DFT results

crystal; system; method; remark; result
c-elemental silicon; Tc interstitial, charge 0, spin 1/2, about D2d symmetry, nucleus: Si with 4 Si at 2.36 Å, 5.93 Å from the atom with the most spin, mean of 8 alike; r2SCAN on HSE06 geometries; sensitive to the k-mesh; Voronoi spin population of the atom 0.007 electrons
initially bare C-type (bixbyite) Y2O3(111) after HCl adsorption to a surface coverage of 1.5 per square nanometer; reaction HCl(g) → HCl(surface, split or whole), 1.94 nm² cell; rev-vdW-DF2//r2SCAN+rVV10; not checked against measurements; "mean differential reaction energy over the range from zero to this coverage -3.08 eV; ΔE_r averaged over the coverage interval starting at 0.5 nm⁻² and ending at this coverage -3.02 eV"